First-principles data

- (104) intermetallic Fe5Co2Al7 surface [P2/m, monoclinic]: r²SCAN γ_surf 2.1 J/m^2